DFT results

According to r2SCAN-D4/SMD//B3LYP-D4, acid hydrolysis of the Si–O bond in the SiO₂ cluster model SiF₃-OSiH₃ by aqueous H₃O⁺ (3 further explicit waters, etchant at 1 mol/L, associative path) (remark: this method missed its lab check; probably too high, as the hydronium must stay beside the bond) has an Int3 adduct free energy vs. free reactants (25 °C) of 51.3 kJ mol⁻¹, a G_rel of the 4th TS (Si–O bond-breaking step, 25 °C, separated reactants as reference) of 60.6 kJ mol⁻¹ and a relative Gibbs energy of the post-reaction complex (25 °C, separated reactants as zero) of 47.9 kJ mol⁻¹.